compound & symmetry & system & functional & remark & result \\
\hline
AlB$_2$N$_3$ & Pm & neutral N interstitial, 48-atom cell & HSE & doubtful & calculated width of the largest electronic gap close to E$_F$ 2.558 eV \\
PdIn & Pm-3m & Fe substituting for Pd, 1 in 16 & PET-OMat-S (machine-learned potential) & - & substitutional energy 1.65 eV \\
Y4Ag3Zn & P4/mmm & (110) surface, 10.1 Å film & r²SCAN & - & DOS within ~0.2 eV of E$_F$ 0.867 states/eV per atom \\
NiVO$_4$ & C2/m & (001) surface, 12.0 Å film & HSE & - & magnetic moment 0.17 Bohr magnetons per atom \\